Relaxed structures from a DFT study of CHOH adsorbed on Rh(211) precovered with 9.4 CO per nm²

They can include metastable forms and reference structures, such as a clean host or a free molecule. Learned potentials proposed many of the starting structures, and made any amorphous part.

A slab (C11H2O11Rh72), relaxed in rev-vdW-DF2 with the first 36 atoms held:
96
Lattice="10.4379 0 0 -2.0876 10.227 0 0 0 25" pbc="T T F"
Rh 9.394 0.852 6
Rh 7.307 2.557 6
Rh 5.219 4.261 6
Rh 3.131 5.966 6
Rh 1.044 7.67 6
Rh -1.044 9.375 6
Rh 3.479 0 6.778
Rh 1.392 1.704 6.778
Rh -0.696 3.409 6.778
Rh 7.654 5.114 6.778
Rh 5.567 6.818 6.778
Rh 3.479 8.523 6.778
Rh 5.915 0.852 7.556
Rh 3.827 2.557 7.556
Rh 1.74 4.261 7.556
Rh -0.348 5.966 7.556
Rh 8.002 7.67 7.556
Rh 5.915 9.375 7.556
Rh 0 0 8.334
Rh 8.35 1.704 8.334
Rh 6.263 3.409 8.334
Rh 4.175 5.114 8.334
Rh 2.088 6.818 8.334
Rh 0 8.523 8.334
Rh 2.436 0.852 9.112
Rh 0.348 2.557 9.112
Rh 8.698 4.261 9.112
Rh 6.611 5.966 9.112
Rh 4.523 7.67 9.112
Rh 2.436 9.375 9.112
Rh 6.959 0 9.89
Rh 4.871 1.704 9.89
Rh 2.783 3.409 9.89
Rh 0.696 5.114 9.89
Rh -1.392 6.818 9.89
Rh 6.959 8.523 9.89
Rh 7.305 2.556 10.636
Rh 3.131 5.965 10.646
Rh 1.042 7.667 10.644
Rh 9.388 0.851 10.652
Rh 5.22 4.26 10.653
Rh -1.043 9.368 10.659
Rh 1.377 1.697 11.405
Rh 9.722 3.397 11.42
Rh 7.64 5.097 11.433
Rh 5.563 6.803 11.43
Rh 3.466 8.505 11.418
Rh 1.383 10.211 11.415
Rh 5.914 0.838 12.183
Rh 3.824 2.555 12.204
Rh 1.751 4.27 12.187
Rh -0.355 5.965 12.194
Rh 8.008 7.687 12.211
Rh 5.911 9.363 12.21
Rh 8.326 1.706 12.98
Rh 6.257 3.383 12.986
Rh 2.067 6.789 12.956
Rh 4.145 5.072 13.103
Rh -0.004 8.49 13.102
Rh 8.304 10.211 13.095
Rh 0.331 2.57 13.735
Rh 2.412 0.842 13.765
Rh 8.646 4.2 13.843
Rh 6.595 5.941 13.758
Rh 2.444 9.347 13.837
Rh 4.474 7.635 13.851
Rh 0.717 5.136 14.547
Rh 7.013 0.078 14.571
Rh 4.899 1.774 14.564
Rh 2.779 3.353 14.598
Rh -1.385 6.785 14.558
Rh 6.947 8.509 14.586
C 0.496 0.905 14.858
C 4.86 5.85 14.892
C 0.696 9.385 14.903
C 3.304 8.283 15.36
C 8.464 3.905 15.665
O 0.325 0.765 16.025
C 6.301 1.375 15.967
O 4.764 5.553 16.039
C 0.011 6.363 15.997
C 7.796 7.369 16.035
C 1.553 4.064 16.051
O 0.46 9.267 16.067
C 6.106 9.57 16.085
C 3.869 2.559 16.177
O 3.122 8.075 16.496
H 2.905 0.943 16.715
H 4.4 3.374 16.695
O 8.403 3.777 16.805
O 3.371 1.728 17.087
O 6.529 1.704 17.064
O 0.23 6.638 17.106
O 1.349 3.886 17.186
O 7.609 7.082 17.151
O 6.169 9.664 17.243

A slab (C11H2O11Rh72), relaxed in rev-vdW-DF2 with the first 36 atoms held:
96
Lattice="10.4379 0 0 -2.0876 10.227 0 0 0 25" pbc="T T F"
Rh 9.394 0.852 6
Rh 7.307 2.557 6
Rh 5.219 4.261 6
Rh 3.131 5.966 6
Rh 1.044 7.67 6
Rh -1.044 9.375 6
Rh 3.479 0 6.778
Rh 1.392 1.704 6.778
Rh -0.696 3.409 6.778
Rh 7.654 5.114 6.778
Rh 5.567 6.818 6.778
Rh 3.479 8.523 6.778
Rh 5.915 0.852 7.556
Rh 3.827 2.557 7.556
Rh 1.74 4.261 7.556
Rh -0.348 5.966 7.556
Rh 8.002 7.67 7.556
Rh 5.915 9.375 7.556
Rh 0 0 8.334
Rh 8.35 1.704 8.334
Rh 6.263 3.409 8.334
Rh 4.175 5.114 8.334
Rh 2.088 6.818 8.334
Rh 0 8.523 8.334
Rh 2.436 0.852 9.112
Rh 0.348 2.557 9.112
Rh 8.698 4.261 9.112
Rh 6.611 5.966 9.112
Rh 4.523 7.67 9.112
Rh 2.436 9.375 9.112
Rh 6.959 0 9.89
Rh 4.871 1.704 9.89
Rh 2.783 3.409 9.89
Rh 0.696 5.114 9.89
Rh -1.392 6.818 9.89
Rh 6.959 8.523 9.89
Rh 9.394 0.856 10.643
Rh 5.217 4.254 10.641
Rh -1.045 9.374 10.634
Rh 7.309 2.562 10.65
Rh 3.127 5.967 10.655
Rh 1.042 7.666 10.653
Rh 1.379 1.697 11.424
Rh 5.553 6.803 11.414
Rh 3.472 8.508 11.423
Rh 1.376 10.212 11.423
Rh 9.741 3.4 11.454
Rh 7.637 5.107 11.457
Rh 5.912 0.839 12.202
Rh 3.816 2.555 12.188
Rh 1.734 4.263 12.21
Rh -0.349 5.95 12.228
Rh 7.998 7.665 12.177
Rh 5.912 9.385 12.193
Rh 8.341 1.685 12.971
Rh 6.244 3.402 12.978
Rh 4.175 5.099 12.976
Rh -0.038 8.501 12.98
Rh -2.08 10.211 12.969
Rh 2.056 6.774 13.129
Rh 4.52 7.67 13.739
Rh 2.432 0.813 13.777
Rh 0.322 2.478 13.843
Rh 6.57 5.948 13.836
Rh 2.397 9.354 13.834
Rh 8.636 4.192 13.855
Rh 4.916 1.778 14.547
Rh 7.014 8.562 14.522
Rh 7 0.051 14.58
Rh 2.816 3.461 14.556
Rh 0.644 5.101 14.627
Rh -1.319 6.873 14.575
C 2.839 7.605 14.875
C 1.144 10.006 15.298
C 0.167 1.762 15.548
C 8.154 3.67 15.553
C 6.083 6.021 15.63
C 4.306 3.162 15.899
C 8.506 8.316 15.876
O 2.75 7.34 16.046
C 5.892 9.312 16.049
C 6.027 0.975 16.072
C 1.785 4.268 16.093
C -0.293 6.069 16.206
O 0.955 9.816 16.441
O 0.048 1.389 16.631
O 7.893 3.387 16.641
H -1.032 5.452 16.748
H 1.195 7.206 16.727
O 5.846 6.06 16.757
O 4.632 3.558 16.945
O -1.639 8.756 16.914
O 0.384 6.762 17.097
O 5.973 1 17.236
O 5.839 9.129 17.2
O 1.767 4.182 17.258

A slab (C11H2O11Rh72), relaxed in rev-vdW-DF2 with the first 36 atoms held:
96
Lattice="10.4379 0 0 -2.0876 10.227 0 0 0 25" pbc="T T F"
Rh 9.394 0.852 6
Rh 7.307 2.557 6
Rh 5.219 4.261 6
Rh 3.131 5.966 6
Rh 1.044 7.67 6
Rh -1.044 9.375 6
Rh 3.479 0 6.778
Rh 1.392 1.704 6.778
Rh -0.696 3.409 6.778
Rh 7.654 5.114 6.778
Rh 5.567 6.818 6.778
Rh 3.479 8.523 6.778
Rh 5.915 0.852 7.556
Rh 3.827 2.557 7.556
Rh 1.74 4.261 7.556
Rh -0.348 5.966 7.556
Rh 8.002 7.67 7.556
Rh 5.915 9.375 7.556
Rh 0 0 8.334
Rh 8.35 1.704 8.334
Rh 6.263 3.409 8.334
Rh 4.175 5.114 8.334
Rh 2.088 6.818 8.334
Rh 0 8.523 8.334
Rh 2.436 0.852 9.112
Rh 0.348 2.557 9.112
Rh 8.698 4.261 9.112
Rh 6.611 5.966 9.112
Rh 4.523 7.67 9.112
Rh 2.436 9.375 9.112
Rh 6.959 0 9.89
Rh 4.871 1.704 9.89
Rh 2.783 3.409 9.89
Rh 0.696 5.114 9.89
Rh -1.392 6.818 9.89
Rh 6.959 8.523 9.89
Rh 9.395 0.85 10.641
Rh 7.298 2.55 10.643
Rh 3.128 5.962 10.649
Rh 1.037 7.662 10.644
Rh 5.212 4.251 10.656
Rh -1.054 9.364 10.654
Rh 1.385 1.695 11.403
Rh 9.726 3.401 11.392
Rh 7.639 5.096 11.413
Rh 5.558 6.8 11.414
Rh 3.467 8.512 11.411
Rh 1.371 10.194 11.403
Rh 5.926 0.848 12.184
Rh 3.836 2.566 12.211
Rh 1.747 4.277 12.189
Rh -0.345 5.976 12.204
Rh 7.993 7.684 12.21
Rh 5.913 9.374 12.196
Rh 8.351 1.687 12.958
Rh 10.417 -0.001 13.101
Rh 6.248 3.343 13.121
Rh 4.141 5.068 13.077
Rh 2.061 6.811 13.064
Rh -0.005 8.523 13.124
Rh 2.439 0.849 13.725
Rh 0.32 2.578 13.736
Rh 8.686 4.215 13.751
Rh 6.592 5.937 13.767
Rh 4.511 7.64 13.809
Rh 2.427 9.392 13.751
Rh 6.979 0.032 14.541
Rh 4.778 1.66 14.605
Rh 2.781 3.392 14.597
Rh 0.679 5.048 14.565
Rh 9 6.776 14.62
Rh 6.924 8.541 14.567
C 0.675 0.919 14.833
C 7.14 3.708 14.905
C 4.89 5.865 14.882
C 2.745 7.685 14.873
C -0.218 8.319 15.113
C 5.676 0.5 16.023
O 0.592 0.795 16.022
C -0.721 5.406 15.982
O 4.742 5.597 16.027
C 7.606 7.334 16.035
O 2.526 7.478 16.018
C 6.204 9.792 16.008
O 6.933 3.534 16.052
C 1.907 4.512 16.074
O 0.121 8.807 16.123
C 3.786 2.54 16.194
H 2.404 1.278 16.739
H 4.478 3.239 16.698
O 5.505 0.19 17.135
O 3.101 1.87 17.111
O -0.97 5.044 17.062
O 7.341 7.083 17.142
O 6.427 10.069 17.116
O 2.035 4.698 17.215

A slab (C11H2O11Rh72), relaxed in rev-vdW-DF2 with the first 36 atoms held:
96
Lattice="10.4379 0 0 -2.0876 10.227 0 0 0 25" pbc="T T F"
Rh 9.394 0.852 6
Rh 7.307 2.557 6
Rh 5.219 4.261 6
Rh 3.131 5.966 6
Rh 1.044 7.67 6
Rh -1.044 9.375 6
Rh 3.479 0 6.778
Rh 1.392 1.704 6.778
Rh -0.696 3.409 6.778
Rh 7.654 5.114 6.778
Rh 5.567 6.818 6.778
Rh 3.479 8.523 6.778
Rh 5.915 0.852 7.556
Rh 3.827 2.557 7.556
Rh 1.74 4.261 7.556
Rh -0.348 5.966 7.556
Rh 8.002 7.67 7.556
Rh 5.915 9.375 7.556
Rh 0 0 8.334
Rh 8.35 1.704 8.334
Rh 6.263 3.409 8.334
Rh 4.175 5.114 8.334
Rh 2.088 6.818 8.334
Rh 0 8.523 8.334
Rh 2.436 0.852 9.112
Rh 0.348 2.557 9.112
Rh 8.698 4.261 9.112
Rh 6.611 5.966 9.112
Rh 4.523 7.67 9.112
Rh 2.436 9.375 9.112
Rh 6.959 0 9.89
Rh 4.871 1.704 9.89
Rh 2.783 3.409 9.89
Rh 0.696 5.114 9.89
Rh -1.392 6.818 9.89
Rh 6.959 8.523 9.89
Rh 9.393 0.85 10.632
Rh 3.128 5.962 10.641
Rh -1.046 9.376 10.649
Rh 7.306 2.556 10.651
Rh 5.218 4.26 10.659
Rh 1.043 7.669 10.654
Rh 1.376 1.694 11.425
Rh 9.734 3.392 11.425
Rh 7.644 5.106 11.428
Rh 5.549 6.8 11.428
Rh 3.468 8.506 11.425
Rh 1.392 10.216 11.42
Rh 5.918 0.871 12.196
Rh 3.828 2.549 12.216
Rh 1.726 4.257 12.19
Rh -0.351 5.962 12.211
Rh 8.021 7.669 12.202
Rh 5.906 9.367 12.181
Rh 8.347 1.675 12.958
Rh 4.152 5.108 12.999
Rh 2.095 6.805 12.984
Rh 8.316 10.212 12.96
Rh 6.234 3.376 13.121
Rh -0.018 8.492 13.094
Rh 6.599 5.963 13.744
Rh 2.436 9.369 13.746
Rh 2.389 0.826 13.819
Rh 8.697 4.21 13.83
Rh 4.486 7.627 13.837
Rh 0.311 2.51 13.911
Rh 6.993 0.037 14.532
Rh 6.971 8.57 14.534
Rh 4.832 1.7 14.614
Rh 2.864 3.463 14.578
Rh 0.772 5.195 14.574
Rh 9.044 6.816 14.588
C 6.887 4.274 14.889
C 0.726 9.252 14.875
C 1.154 1.343 15.301
C 9.506 3.192 15.373
C 4.303 7.428 15.673
C 2.219 4.826 15.942
C 6.389 9.966 15.896
C 5.798 0.632 16.049
C 7.807 7.511 16.04
O 0.644 8.984 16.03
O 6.668 4.177 16.054
C -0.202 6.17 16.09
C 4.026 2.784 16.178
O 1.049 1.088 16.45
O 9.314 3.03 16.515
H 4.748 3.547 16.509
O 4.235 7.361 16.818
O 8.787 0.123 16.95
H 2.763 1.576 17.048
O 2.525 5.162 17.017
O 5.685 0.374 17.183
O 3.462 2.245 17.246
O 7.581 7.33 17.17
O -0.138 6.221 17.251

A slab (C11H2O11Rh72), relaxed in rev-vdW-DF2 with the first 36 atoms held:
96
Lattice="10.4379 0 0 -2.0876 10.227 0 0 0 25" pbc="T T F"
Rh 9.394 0.852 6
Rh 7.307 2.557 6
Rh 5.219 4.261 6
Rh 3.131 5.966 6
Rh 1.044 7.67 6
Rh -1.044 9.375 6
Rh 3.479 0 6.778
Rh 1.392 1.704 6.778
Rh -0.696 3.409 6.778
Rh 7.654 5.114 6.778
Rh 5.567 6.818 6.778
Rh 3.479 8.523 6.778
Rh 5.915 0.852 7.556
Rh 3.827 2.557 7.556
Rh 1.74 4.261 7.556
Rh -0.348 5.966 7.556
Rh 8.002 7.67 7.556
Rh 5.915 9.375 7.556
Rh 0 0 8.334
Rh 8.35 1.704 8.334
Rh 6.263 3.409 8.334
Rh 4.175 5.114 8.334
Rh 2.088 6.818 8.334
Rh 0 8.523 8.334
Rh 2.436 0.852 9.112
Rh 0.348 2.557 9.112
Rh 8.698 4.261 9.112
Rh 6.611 5.966 9.112
Rh 4.523 7.67 9.112
Rh 2.436 9.375 9.112
Rh 6.959 0 9.89
Rh 4.871 1.704 9.89
Rh 2.783 3.409 9.89
Rh 0.696 5.114 9.89
Rh -1.392 6.818 9.89
Rh 6.959 8.523 9.89
Rh 7.308 2.559 10.649
Rh 5.213 4.259 10.65
Rh 3.13 5.967 10.632
Rh 1.046 7.668 10.647
Rh 9.391 0.848 10.652
Rh -1.048 9.368 10.657
Rh 1.377 1.689 11.402
Rh 9.726 3.395 11.415
Rh 7.639 5.102 11.415
Rh 5.547 6.803 11.418
Rh 3.478 8.506 11.431
Rh 1.387 10.205 11.399
Rh 5.931 0.862 12.192
Rh 3.826 2.556 12.199
Rh 1.72 4.253 12.176
Rh -0.357 5.959 12.2
Rh 8.017 7.677 12.206
Rh 5.919 9.37 12.208
Rh 4.139 5.103 12.978
Rh 2.09 6.788 12.969
Rh 8.322 1.67 13.067
Rh 6.203 3.374 13.092
Rh -0.004 8.46 13.139
Rh 8.336 10.184 13.104
Rh 2.44 0.842 13.713
Rh 6.571 5.958 13.734
Rh 0.342 2.531 13.814
Rh 8.65 4.231 13.815
Rh 2.42 9.359 13.752
Rh 4.47 7.586 13.855
Rh 0.731 5.121 14.527
Rh 4.844 10.186 14.549
Rh 4.789 1.667 14.6
Rh 2.834 3.449 14.569
Rh 8.987 6.781 14.571
Rh 6.939 8.509 14.592
C 0.782 0.776 14.863
C 9.024 2.545 14.918
C 6.748 4.284 14.868
C 0.942 8.724 14.916
C 4.306 7.178 15.654
O 0.741 0.539 16.037
C 5.602 0.455 16.009
O 6.53 4.127 16.025
C 2.05 4.695 15.986
C -0.603 5.581 15.986
O 8.803 2.295 16.052
C 8.104 7.759 16.099
O 0.771 8.577 16.071
C 6.117 9.68 16.052
C 3.798 2.586 16.18
H 2.379 1.353 16.725
H 4.507 3.261 16.69
O 4.248 6.976 16.785
O 5.398 0.126 17.111
O 3.079 1.946 17.094
O 2.255 4.978 17.1
O -0.814 5.253 17.085
O 6.247 9.89 17.188
O 8.185 7.83 17.257
